a-InGaZnO$_4$ obtained at a quenching rate of 270 K ps⁻¹, Zn atom (neighbours O at 1.91, 1.96, 2.00 and 2.08 Å; nearest metal Zn at 2.89 Å; 2.42 Å from the defect) at an O vacancy (charge +2; the missing O was bonded to 1 In, 1 Ga and 2 Zn; nearest metals In at 2.4 Å, Zn at 2.4 Å, Ga at 2.6 Å, Zn at 3.0 Å and Zn at 3.2 Å)
functional: LAK ΔSCF on r2SCAN geometries
remark: not checked against measurements; a learned potential made the glass; without the cell's charged background, about 0.2 eV higher per unit of positive charge
ΔE$_B$(Zn 2p) with respect to the pristine-film Zn average: 0.29 eV